Calculated properties

[transition-state theory on RPBE with r²SCAN+rVV10's prefactor] single Mo adatom on the Mo_0.75Pb_0.25 surface alloy on Mo(110) (alloyed in the top layer only) (remark: not checked against measurements; the adatom is metastable, as it's lower once it enters or rearranges the surface; the added element's arrangement is assumed; the prefactor is assumed, and may be tenfold off): k_ex per path, adatom ↔ surface atom (T = 25 °C) = 6.6e-12 s⁻¹, k_ex per path, adatom ↔ surface atom (T = 100 °C) = 4.3e-07 s⁻¹, k_ex per path, adatom ↔ surface atom (T = 250 °C) = 0.13 s⁻¹, k_ex per path, adatom ↔ surface atom (T = 400 °C) = 140 s⁻¹
[transition-state theory on PBEsol with r²SCAN+rVV10's prefactor] single Cu adatom on the Cu_0.75Ta_0.25 surface alloy on Cu(111) (alloyed in the top layer only) (remark: not checked against measurements; the added element's arrangement is assumed; the prefactor is assumed, and may be tenfold off): k_ex per path, adatom ↔ surface atom (T = 25 °C) = 81000 s⁻¹, k_ex per path, adatom ↔ surface atom (T = 100 °C) = 2.7e+06 s⁻¹, k_ex per path, adatom ↔ surface atom (T = 250 °C) = 1.5e+08 s⁻¹, k_ex per path, adatom ↔ surface atom (T = 400 °C) = 1.4e+09 s⁻¹